LAK on r2SCAN geometries run on a-InGaZnO4 (low density, 5.24 g/cc), O atom (bonded to 1 In, 1 Ga and 2 Zn at 1.84 to 2.57 Å), defect-free, melt-quenched sample 1 (remark: such values missed their lab check; a learned potential made the glass) finished: ¹⁷O QCC (C_Q) = 2.20 MHz